Calculated properties

With r²SCAN+D3(BJ), we obtain for Sr$_2$ZnCdO$_2$Te$_2$ [Cm] an orientationally averaged electronic relative permittivity ε$_r$,∞ of 5.329 and a n$_{avg}$ (long-wavelength limit, mean over directions) of 2.308.
Calculations on ErIrSi3 [I4mm] with HSE12s yield an electronic density of states near the Fermi level (within about 0.2 eV) of 0.891 states/eV per atom, a degree of spin polarisation around E$_F$ of -74.88 % and a largest local magnetic moment (spin contribution) of 2.429 Bohr magnetons.
Calculations on Ta$_2$Ti$_2$CN$_3$ [P3m1] with DFT-PBEsol yield a magnetic moment per atom of 0.09 μ_B/atom.
Calculations on VSiGe [P3$_2$12] with DFT (LDA) yield an electronic density of states near the Fermi level (within about 0.2 eV) of 0.590 states/eV per atom.
Calculations on the indium gallium aluminum phosphide In$_3$Ga$_2$Al$_2$P$_7$ [R3m] with PET-OMAD-S+D3(BJ) (machine-learned potential) (remark: without LO-TO splitting) yield a highest-frequency Γ mode without LO–TO splitting of 459 cm^-1.
Calculations on InGa$_3$P$_2$As$_2$ [Amm2] with SevenNet-0 (machine-learned potential) (remark: without LO-TO splitting) yield a highest-frequency Γ mode without LO–TO splitting of 323 cm^-1.
Calculations on intermetallic Ni$_3$Bi [Fmmm] with DFT-r2SCAN yield a volume of 13.5 A^3/atom.
With DFT-PBEsol, we obtain for intermetallic ZrCo$_2$Al [I4/mmm] an electronic density of states near the Fermi level (within about 0.4 eV) of 0.591 states/eV per atom, a degree of spin polarisation around E$_F$ of 32.74 % and a largest local magnetic moment (spin contribution) of 0.574 Bohr magnetons.